Simulation summary

SmBr₃ (space group Cmcm, orthorhombic) | r²SCAN+rVV10 | bulk over shear modulus: 1.75 | longitudinal sound speed: 2.90 km/s | transverse sound speed: 1.65 km/s | mean sound speed: 1.84 km/s | Debye temperature: 178 K | minimum lattice thermal conductivity: 0.36 W/(m K)
Mg₆AgAl (space group I4/mmm, tetragonal) | r2SCAN meta-GGA (remark: metallic, and in good metals electrons carry most of the heat) | bulk over shear modulus: 2.48 | longitudinal sound speed: 5.07 km/s | transverse sound speed: 2.59 km/s | mean sound speed: 2.91 km/s | Debye temperature: 316 K | minimum lattice thermal conductivity: 0.76 W/(m K)
Ca₄Cu₃In (space group Pmm2, orthorhombic) | r2SCAN meta-GGA (remark: metallic, and in good metals electrons carry most of the heat) | bulk over shear modulus: 2.25 | longitudinal sound speed: 3.96 km/s | transverse sound speed: 2.09 km/s | mean sound speed: 2.34 km/s | Debye temperature: 236 K | minimum lattice thermal conductivity: 0.52 W/(m K)
Fr2SnI6 (space group Fm-3m) | r²SCAN+rVV10 | bulk over shear modulus: 1.89 | longitudinal sound speed: 2.06 km/s | transverse sound speed: 1.15 km/s | mean sound speed: 1.28 km/s | Debye temperature: 107 K | minimum lattice thermal conductivity: 0.19 W/(m K)